Simulation summary

compound & case & method & remark & result \\
\hline
dehydrated amorphous SiO$_2$ with strained, exposed Si sites and 1.4 free OH/nm² & C atom (bonded to 2 O and C) of intact adsorbed acetic acid, coverage = 0.69/nm2 & HSE06 ΔSCF on r2SCAN+rVV10 geometries & its lab check passed, but had no case like this; one small patch, and a learned potential made the glass; the surface is metastable, as it has a lower form; at best metastable, as a reacted form is lower; less sure, as electrons probably drifted into a level that the hole pulls down & C 1s core-level binding energy (CLBE, from the surface's pre-adsorption vacuum level, aligned to one measured peak) 296.67 eV \\
bare (0001)-oriented ruthenium surface & C atom (bonded to 3 H and N; one of 6 alike) of intact adsorbed HfCp(NMe2)3, coverage = 0.99/nm2 & PBEsol ΔSCF on r2SCAN+rVV10 geometries & its lab check passed, but had no case like this & C 1s core-level binding energy relative to E$_F$ (calibrated against one experimental peak) 285.47 eV \\